Calculations on Ba3NCl3 (space group C2/m) with r²SCAN+rVV10 shifted to the HSE06 gap yield a refractive index at 589 nm (at 36° from c) of 1.86, a refractive index at 589 nm (at 47° from a) of 1.96 and a refractive index at 589 nm (along b) of 2.04.